Simulation summary

When VWSi4 (Cmmm) (uniaxial strain ∥ [100]: +1%, transverse dimensions constant) is calculated with DFT-r2SCAN, the near-Fermi-level density of states (DOS, window half-width ≈ 0.2 eV) is 0.308 states/eV per atom, the ΔE vs. the undeformed cell is 1.810 meV atom⁻¹ and the longitudinal stress in uniaxial tension (+) or compression (−) is 4.463 GPa. When B3N2P (Imm2) is calculated with GFN1-xTB (tight binding) (remark: without LO-TO splitting), the top zone-centre optical mode is 982 cm⁻¹.